formula & system & theory & remark & result \\
\hline
hydrogen interstitial defect in amorphous In-Ga-Zn oxide of metal composition In:Ga:Zn = 2:1:3 & model 1 (162 atoms/cell) & DD-PBE0 & a learned potential made the glass; not checked against measurements & E_CBM − ε(+1/-1) for the lowest-energy site at each q (hydride only at q = -1) -0.72 eV; (+1/-1) charge transition level below the conduction band minimum, between the most stable site of each charge state -0.58 eV \\
interstitial O2 molecule in InGaZnO4 (amorphous, low density, 5.24 g/cm³) & site: beside a void, form at q = 0: triplet O2, metal bonds: none on either O & DD-PBE0 & a learned potential made the glass; not checked against measurements, and a related check on crystals missed; one site in one model & (2−/0) thermodynamic transition level below the conduction band edge 0.75 eV; (−/0) thermodynamic transition level below the conduction band edge 0.28 eV; (2−/−) thermodynamic transition level below the conduction band edge 1.22 eV \\
missing oxygen atom in amorphous Ga-Zn oxide with an Ga-to-Zn atomic ratio of 1:1 & model 7 (162 atoms/cell) & r2SCAN meta-GGA & a learned potential made the glass; not checked against measurements; the RPA puts such levels lower in energy & (+2/0) charge transition level below the conduction band minimum, between the most stable site of each charge state -0.12 eV \\
an O vacancy in amorphous In-Ga-Zn oxide (In:Ga:Zn = 3:1:2) & 168-atom sample no. 5 & HISS & a learned potential made the glass; not checked against measurements & (+2/0) charge transition level below the conduction band minimum, between the most stable site of each charge state 0.00 eV \\